Calculated properties

compound & symmetry & case & method & remark & result \\
\hline
monoclinic Br$_4$CsHfI$_2$Rb & Cm & - & r²SCAN & - & orientationally averaged electronic relative permittivity ε$_r$,∞ 3.326; long-wavelength index of refraction (isotropic average) 1.824 \\
triclinic ordered BaSrTiSe$_{2.5}$S$_{1.5}$ & P1 & - & r2SCAN+SOC & - & E$_f$ -2.0 eV atom⁻¹ \\
monoclinic Ba$_2$CaMgSe$_4$ & P2/m & - & GGA-PBEsol & - & v$_t$ (polycrystal) 2.276 km s⁻¹; Debye temperature Θ$_D$ from the average sound velocity 246.9 K \\
thortveitite-type scandium digermanate & - & - & B3LYP+SOC & - & theoretical lowest direct bandgap 6.670 eV \\
tetragonal BeBi$_2$Si & I$\bar{4}$2d & - & SCAN+rVV10 & doubtful: the gap is so narrow that the bands may be inverted & hole effective mass (harmonic mean over directions) 0.051 m₀ \\
orthorhombic GaLiSSe & I2$_1$2$_1$2$_1$ & under biaxial strain of -1% in the (010) plane & HSE06 & - & lattice parameter a 5.598 angstrom; b-axis length 5.839 angstrom; cell parameter along the c axis 10.48 angstrom; theoretical density 3.640 g/cm^3; average nearest-neighbor distance 2.357 angstrom; longest Ga–neighbour distance in the first coordination sphere 2.401 angstrom \\
tetragonal Cl$_5$Cs$_2$GeI & I4mm & under biaxial strain of +1.5% in the (110) plane & r²SCAN & without LO-TO splitting & highest-frequency Γ mode without LO–TO splitting 297 cm⁻¹ \\
rhombohedral I$_6$K$_2$ScTl & R3 & - & r²SCAN & - & lattice parameter a 8.524 angstrom; cell parameter along the c axis 21.58 angstrom; theoretical density 3.995 g/cm^3; average nearest-neighbor distance 3.081 angstrom \\
rhombohedral C$_2$Nb$_2$Ta & R$\bar{3}$m & - & vdW-DF-cx & - & E$_f$ -0.7 eV atom⁻¹ \\
AuSiAs & R3m & - & optB88-vdW & - & bulk modulus 63 GPa \\
monoclinic CaMg$_3$Se$_4$ & Cm & external pressure of 1 GPa & LDA & - & theoretical VBM–CBM gap 1.7 eV \\
rhombohedral Cd$_2$HN & R$\bar{3}$m & - & r²SCAN & - & theoretical VBM–CBM gap 0.0 eV \\
orthorhombic Pt$_3$Rh & Pmmm & - & GGA-PBEsol & - & bulk modulus 292 GPa \\
CuHfN2 & P3m1 & - & HSE06 & - & E$_f$ -0.5 eV atom⁻¹ \\
CaZn4O5 & C2/m & - & r²SCAN & - & E$_f$ -1.8 eV atom⁻¹ \\
SnSi3 & P-3m1 & - & r²SCAN & - & lattice parameter a 4.025 angstrom; cell parameter along the c axis 13.38 angstrom; theoretical density 3.591 g/cm^3; average nearest-neighbor distance 2.420 angstrom; distance from silicon to the closest atom in its first coordination shell 2.361 angstrom; longest Si–neighbour distance in the first coordination sphere 2.609 angstrom \\